Simulation summary

Task: estimate the RPBE ΔSCF on r²SCAN+rVV10 geometries result for a surface Ru atom (bonded to H and 9 Ru; level with the adsorbate-free surface's top heavy atom; one of 2 alike) beside reacted trisilylamine (split into H6NSi3 (on Ru) and 3 × H (on Ru)) on bare (0001)-oriented ruthenium surface (θ = 0.99 nm⁻²) (remark: its lab check passed, but had no case like this; other products may be lower).
Answer: core-level Ru 3d5/2 binding energy (from the Fermi level, calibrated to one measured line) 279.70 eV and core-level Ru 3d5/2 binding-energy shift (relative to the substrate's own line) -0.29 eV